[LDA] ZrAgAl (P63/mmc), Zn substituting for Al, 1 in 12 (remark: doubtful: it includes the strain energy of another functional's geometry): energy of substitution = 0.27 eV
[HSE06] SnV2(101) surface (I4/mmm), 12.1 Å film (remark: doubtful: it includes the strain energy of another functional's geometry): surface energy σ = 1.99 J/m2
[SG4] MoP2 (Cmc21), Y_Mo defect, 1 in 12: average DOS within approximately ±0.4 eV of the Fermi level = 0.261 states/eV per atom
[r2SCAN] Cd6Sr2RaAs6 (P-31m): electron effective mass = 0.06 m0
[PBEsol] VWNb3C5 (R3m): average DOS within approximately ±0.4 eV of the Fermi level = 0.451 states/eV per atom
[r2SCAN] VY2PO8 (I-4m2): unit-cell parameter a = 7.030 angstrom, lattice parameter c = 6.154 angstrom
[r2SCAN] In8Se3S (Cm): volume = 26.3 Å3/atom
[HSE06] Sn2Cu2AsP2Sb (C2) (remark: doubtful: it includes the strain energy of another functional's geometry): formation energy per atom = 0.03 eV atom⁻¹